| Formula | Space group | Functional | Remark | Magnetization M [μ_B/atom] |
|---|---|---|---|---|
| cubic HoIr | Pm-3m, #221 | B3LYP | in its own antiferromagnetic order; 4f moments left out | 0.0 |
| 1T-VSe2 | P-3m1 | vdW-DF-cx | in its own antiferromagnetic order | 0.0 |
| Heusler Ni2TiGa | - | optB88-vdW | - | 0.0 |
| orthorhombic Er211 | Pnma, #62 | r2SCAN+U | in its own antiferromagnetic order; 4f moments left out | 0.0 |
| Heusler Pd2TiIn | - | revTPSS | - | 0.0 |
| filled skutterudite CeOs4P12 | - | OFR2 | - | 0.0 |
| hauerite (MnS2) | Pa-3 | PBEsol | - | 0.3 |
| cubic rubidium cobalt fluoride | Pm-3m, #221 | vdW-DF3-opt2 | in its own antiferromagnetic order | 0.0 |
| hexagonal PbTaSe2 | P-6m2, #187 | revPBE+D3 | - | 0.0 |
| fcc calcium | Fm-3m, #225 | BLYP | - | 0.0 |
| MnNi | P4/mmm | vdW-DF3-opt2 | in its own antiferromagnetic order | 0.0 |
| cubic tantalum metal | Im-3m, #229 | r2SCAN+rVV10 | - | 0.0 |